Computed values

Crystal, Space group, System, Method, Remark, Result
orthorhombic Fe3B, Pnma, -, "r²SCAN+DMFT at 600 K with a fixed double counting, paramagnetic, with an assumed rate for phonons", -, electrical resistivity at 600 K from dynamical mean-field theory 93 micro-ohm cm
MgIrO4, P2/c, "double counting: following, bands: r2scan, kelvin: 600", "r²SCAN+DMFT at 600 K, paramagnetic, with an assumed rate for phonons", with mostly assumed scattering, "electrical resistivity at 600 K from dynamical mean-field theory 174 micro-ohm cm; S (DMFT, 600 K) -7.9 uV/K"